First-principles data

Crystal; Symmetry; System; Theory; Remark; Core-level Mo 3d binding-energy shift (relative to the perfect crystal) [eV]; Initial-state part of the Mo 3d shift (relative to the perfect crystal) [eV]; Final-state (screening) part of the Mo 3d shift (relative to the perfect crystal) [eV]
2H-MoS2; P63/mmc; N on S's site next to Re on Mo's site, 2H polytype, at the measured lattice, charge 0, atom: Mo with 1 N at 2.03 Å and 5 S at 2.41 to 2.42 Å, 2.0 Å from the defect; r²SCAN ΔSCF; such values missed their lab check, which had only other elements; 0.11; 0.08; 0.03